DFT results

## 4H-SiC in P63mc, Ge on C's site, 4H polytype, hexagonal (h) C site, neutral, 1e20 defects/cm³, averaged over directions
PBEsol (partly with r2SCAN force constants) + T-matrix and Boltzmann transport results
remark: the same calculation in r2SCAN missed its lab check
LTC at 300 K with the defect modelled solely by its mass difference ΔM: 192 W m⁻¹ K⁻¹
κL (300 K, defect IFC perturbation only): 289 W m⁻¹ K⁻¹